Compound & Symmetry & System & Theory & Remark & Result \\
\hline
CdMgSi$_2$As$_4$ & I$\bar{4}$, tetragonal & - & DFT (r2SCAN) & - & mean phonon frequency ⟨ω⟩ for Mg atoms 243 cm^-1; mean phonon frequency ⟨ω⟩ for Cd atoms 100 cm^-1; mean phonon frequency ⟨ω⟩ for Si atoms 335 cm^-1; mean phonon frequency ⟨ω⟩ for As atoms 172 cm^-1 \\
NaBrO3 & P213 & - & DFT (r2SCAN) & - & phonon free energy F$_{ph}$(50 K) 60 meV per atom; phonon free energy F$_{ph}$(100 K) 57 meV per atom; phonon free energy F$_{ph}$(200 K) 43 meV per atom; phonon free energy F$_{ph}$(298 K) 21 meV per atom; phonon free energy F$_{ph}$(600 K) -84 meV per atom; phonon free energy F$_{ph}$(1000 K) -279 meV per atom \\
Y3CuSiSe7 & P63 & at 600 K & DFT (r2SCAN) & - & percentage ratio of third-order to harmonic forces under classical thermal sampling 24; percent of heat-carrying phonon scattering due to four-phonon processes 13; percent of lattice heat conduction due to interband phonon tunneling 37 \\
Al$_2$PtHf$_6$ & P$\bar{6}$2m, hexagonal & - & DFT (r2SCAN) & - & dν/dP of the highest-wavenumber mode 4.0 cm-1/GPa; Grüneisen parameter γ$_i$ of the highest-wavenumber mode 1.62; lowest mode Grüneisen parameter γ$_i$, excluding modes below 50 cm-1 0.4; elastic bulk modulus 129 GPa \\
SrLiN & P4$_2$/mmc, tetragonal & holes & r2SCAN + SOC & The undoped crystal's own electrons and holes change the coefficient by 10 μV/K or more up to 10¹⁸ per cm³ at 600 K and up to 10¹⁹ at 900 K, and the second set's often at heavier doping and lower temperature too. Those values, of which some even have their sign reversed, hang on the gap, and on giving electrons and holes the same relaxation time. r2SCAN usually makes a gap too narrow. HSE06 gives these bands a gap of 1.14 eV & 900 K Seebeck coefficient when doped to 1e+18 carriers per cubic centimeter -216 μV/K; 900 K Seebeck coefficient when doped to 1e+19 carriers per cubic centimeter 363 μV/K; 900 K Seebeck coefficient when doped to 1e+20 carriers per cubic centimeter 328 μV/K; 900 K Seebeck coefficient when doped to 1e+21 carriers per cubic centimeter 154 μV/K \\
W$_7$Ti & P4/mmm, tetragonal & - & PBEsol + SOC & - & plasma frequency along the a axis 5.8 eV; c-axis plasma frequency 6.1 eV \\
LaAs$_2$P$_3$ & P2$_1$/m, monoclinic & at a temperature of 300 K & DFT (r2SCAN) & - & frequency at 50% cumulative lattice thermal conductivity for 100 nm grains 66 cm^-1; frequency at 90% cumulative lattice thermal conductivity for 100 nm grains 215 cm^-1 \\
SbB3O6 & C2 & - & DFT (r2SCAN) & - & k²_max (thickness-shear mode) 15.7 %; largest thin-film piezoelectric coefficient e$_{31}$,f 0.59 C/m²; largest piezoelectric energy harvesting (PEH) figure of merit 3.0 GPa \\
ZnCaSrSbAs & Cmc2$_1$, orthorhombic & at a temperature of 600 K & r2SCAN+rVV10 & - & median MFP of heat-carrying phonons 13 nm; median v$_g$ (heat carriers) 2.2 km/s; median lifetime of heat-carrying phonons 5.1 ps \\
LaCuOSe (lanthanum copper oxyselenide) & P4/nmm, tetragonal & holes & HSE06 + SOC & - & 300 K Seebeck coefficient when doped to 1e+18 carriers per cubic centimeter 479 μV/K; 300 K Seebeck coefficient when doped to 1e+19 carriers per cubic centimeter 287 μV/K; 300 K Seebeck coefficient when doped to 1e+20 carriers per cubic centimeter 136 μV/K; 300 K Seebeck coefficient when doped to 1e+21 carriers per cubic centimeter 49 μV/K \\
RbAlF4 & Pmmn & - & DFT (r2SCAN) & without LO-TO splitting & highest phonon wavenumber at q = 0 (without LO–TO splitting) 686 cm^-1 \\
CdCON$_2$H$_4$Cl$_2$ & P$\bar{1}$, triclinic & - & r2SCAN and r2SCAN+rVV10 & - & electronic part of the relative permittivity (ε$_{el}$) 2.86; phonon contribution to the static permittivity 2.97; refractive index n 1.69; Δn 0.101; optical reflectivity at photon energies below E$_g$ 0.066; α$_{el}$ 12.8 Å³ per formula unit \\
SnSO4 & Pnma & - & r2SCAN+rVV10 & - & single-axis rms displacement u$_{rms}$ (Sn, 0 K) 0.046 Å; single-axis rms displacement u$_{rms}$ (S, 0 K) 0.046 Å; single-axis rms displacement u$_{rms}$ (O, 0 K) 0.068 Å \\
KAu5 & P6/mmm & - & PBEsol + SOC & - & ρ(300 K) 11 uOhm cm \\
C$_{12}$H$_{16}$MgO$_8$ & P2$_1$/c, monoclinic & - & r2SCAN+rVV10 & - & phonon free energy F$_{ph}$(50 K) 209 meV per atom; phonon free energy F$_{ph}$(100 K) 208 meV per atom; phonon free energy F$_{ph}$(200 K) 203 meV per atom; phonon free energy F$_{ph}$(298 K) 194 meV per atom; phonon free energy F$_{ph}$(600 K) 147 meV per atom; phonon free energy F$_{ph}$(1000 K) 49 meV per atom \\
LaCa$_2$SbO$_6$ & Pc, monoclinic & - & DFT (r2SCAN) & signs depend on the cell's orientation & ionic contribution to the electro-optic coefficient r$_{23}$ -1.34 pm/V; ionic contribution to the electro-optic coefficient r$_{51}$ 1.23 pm/V; ionic contribution to the electro-optic coefficient r$_{42}$ -1.15 pm/V; ionic contribution to the electro-optic coefficient r$_{13}$ 1.03 pm/V; ionic contribution to the electro-optic coefficient r$_{11}$ -1.22 pm/V; ionic contribution to the electro-optic coefficient r$_{31}$ 1.16 pm/V \\
Zr$_2$N & I4$_1$/amd, tetragonal & - & DFT (r2SCAN) & - & SC transition temperature (mu star = 0.10) 2.2 K; SC transition temperature (mu star = 0.16) 0.59 K \\
BiRbS$_2$ & R$\bar{3}$m, rhombohedral & - & r2SCAN + SOC & The undoped crystal's own electrons and holes change the coefficient by 10 μV/K or more up to 10¹⁸ per cm³ at 900 K, and the second set's often at heavier doping and lower temperature too. Those values hang on the gap, and on giving electrons and holes the same relaxation time. r2SCAN usually makes a gap too narrow. HSE06 gives these bands a gap of 1.49 eV & intrinsic Seebeck coefficient at 900 K with DOS scattering -615 μV/K \\
In$_2$CdGeAs$_4$ & I$\bar{4}$2m, tetragonal & - & HSE06 + SOC & - & intrinsic σ/τ along the a axis at room temperature 0.00014 ×10¹⁸ per Ω m s; intrinsic σ/τ along the a axis at 600 K 0.033 ×10¹⁸ per Ω m s; intrinsic σ/τ along the a axis at 900 K 0.25 ×10¹⁸ per Ω m s; undoped conductivity σ along lattice vector c divided by scattering time τ at room temperature 0.00017 ×10¹⁸ per Ω m s; undoped conductivity σ along lattice vector c divided by scattering time τ at 600 K 0.037 ×10¹⁸ per Ω m s; undoped conductivity σ along lattice vector c divided by scattering time τ at 900 K 0.28 ×10¹⁸ per Ω m s \\
ZrSnS3 & Pnma & holes & r2SCAN + SOC & The undoped crystal's own electrons and holes change the coefficient by 10 μV/K or more up to 10¹⁸ per cm³ at 900 K, and the second set's often at heavier doping and lower temperature too. Those values hang on the gap, and on giving electrons and holes the same relaxation time. r2SCAN usually makes a gap too narrow. HSE06 gives these bands a gap of 1.52 eV & 300 K Seebeck coefficient when doped to 1e+18 carriers per cubic centimeter 511 μV/K; 300 K Seebeck coefficient when doped to 1e+19 carriers per cubic centimeter 315 μV/K; 300 K Seebeck coefficient when doped to 1e+20 carriers per cubic centimeter 136 μV/K; 300 K Seebeck coefficient when doped to 1e+21 carriers per cubic centimeter 29 μV/K \\
calcium ferrite-type MgAl2O4 & Pnma & at 600 K & DFT (r2SCAN) & - & median speed of the phonons responsible for heat conduction along the hardest heat-flow direction 3.5 km/s; median lifetime of the phonons responsible for heat conduction along the hardest heat-flow direction 1.8 ps \\
Cs2IrBr4Cl2 & I4/mmm & at 300 K & r2SCAN+rVV10 & - & 50% thermal conductivity accumulation frequency 25 cm^-1; 90% thermal conductivity accumulation frequency 57 cm^-1 \\
La3MoO7 & P212121 & - & r2SCAN+U and HSE06 & - & maximum longitudinal piezoelectric coefficient e$_{33}$* 0.02 C/m²; longitudinal d$_{max}$ 0.3 pC/N; largest shear piezoelectric strain coefficient 3.5 pC/N; magnitude of the hydrostatic piezoelectric coefficient d$_h$ 0.0 pC/N; max. longitudinal piezo voltage constant g 1.1 mV m/N; max. coupling kt² 0.0 % \\
Ca2Bi2O2S3 & C2/m & electrons & r2SCAN + SOC & - & 900 K Seebeck coefficient when doped to 1e+18 carriers per cubic centimeter -703 μV/K; 900 K Seebeck coefficient when doped to 1e+19 carriers per cubic centimeter -505 μV/K; 900 K Seebeck coefficient when doped to 1e+20 carriers per cubic centimeter -306 μV/K; 900 K Seebeck coefficient when doped to 1e+21 carriers per cubic centimeter -110 μV/K \\
ZrHf$_2$N$_4$ & Cmcm, orthorhombic & holes & HSE06 + SOC & - & 300 K Seebeck coefficient when doped to 1e+18 carriers per cubic centimeter 532 μV/K; 300 K Seebeck coefficient when doped to 1e+19 carriers per cubic centimeter 336 μV/K; 300 K Seebeck coefficient when doped to 1e+20 carriers per cubic centimeter 157 μV/K; 300 K Seebeck coefficient when doped to 1e+21 carriers per cubic centimeter 42 μV/K \\
AuCsPSeS$_2$ & C2/m, monoclinic & at a temperature of 300 K & r2SCAN+rVV10 & - & κ$_L$ 1.2 W/(m·K); lattice thermal conductivity κ$_{pure}$ of isotopically pure material 1.2 W/(m·K); κ$_{ph}$ with boundary scattering for 100 nm grains 0.90 W/(m·K); lattice thermal diffusivity 0.89 mm²/s; constant-volume heat capacity 1.33 MJ/(m³ K); heat-capacity-weighted anharmonic phonon linewidth as a percentage of frequency 2.3 \\
Ba3Lu4O9 & R32 & - & DFT (r2SCAN) & - & n$_o$ 1.992; n$_c$ 2.035 \\
GaCoFeTi & F$\bar{4}$3m, cubic & conduction electrons & r2SCAN + SOC & The undoped crystal's own electrons and holes change the coefficient by 10 μV/K or more up to 10²⁰ per cm³ at 300 K, up to 10²¹ at 600 K and up to 10²¹ at 900 K, and the second set's often at heavier doping and lower temperature too. Those values, of which some even have their sign reversed, hang on the gap, and on giving electrons and holes the same relaxation time. HSE06 gives these bands a gap of 1.01 eV & 600 K Seebeck coefficient when doped to 1e+18 carriers per cubic centimeter 28 μV/K; 600 K Seebeck coefficient when doped to 1e+19 carriers per cubic centimeter 20 μV/K; 600 K Seebeck coefficient when doped to 1e+20 carriers per cubic centimeter -66 μV/K; 600 K Seebeck coefficient when doped to 1e+21 carriers per cubic centimeter -176 μV/K \\
L12 Rh$_3$Sc & - & - & DFT (r2SCAN) & - & SC transition temperature (mu star = 0.10) 1.3 K; SC transition temperature (mu star = 0.16) 0.26 K \\
spinel MgY$_2$S$_4$ & - & conduction electrons & r2SCAN + SOC & - & 300 K Seebeck coefficient when doped to 1e+18 carriers per cubic centimeter -394 μV/K; 300 K Seebeck coefficient when doped to 1e+19 carriers per cubic centimeter -204 μV/K; 300 K Seebeck coefficient when doped to 1e+20 carriers per cubic centimeter -66 μV/K \\
In$_2$Ag$_2$TeSe$_3$ & C2, monoclinic & conduction electrons & r2SCAN + SOC & The undoped crystal's own electrons and holes change the coefficient by 10 μV/K or more up to 10¹⁸ per cm³ at 900 K, and the second set's often at heavier doping and lower temperature too. Those values hang on the gap, and on giving electrons and holes the same relaxation time. r2SCAN usually makes a gap too narrow. HSE06 gives these bands a gap of 0.85 eV & maximum power factor per unit relaxation time (PF/τ) at room temperature 0.93 ×10¹⁰ W/(m K² s); maximum power factor per unit relaxation time (PF/τ) at 600 K 2.6 ×10¹⁰ W/(m K² s); maximum power factor per unit relaxation time (PF/τ) at 900 K 4.9 ×10¹⁰ W/(m K² s) \\
Sm2Ta2O7Cl2 & C2/m & at 300 K & DFT (r2SCAN) & - & median speed of the phonons responsible for heat conduction along the hardest heat-flow direction 1.9 km/s; median lifetime of the phonons responsible for heat conduction along the hardest heat-flow direction 17 ps \\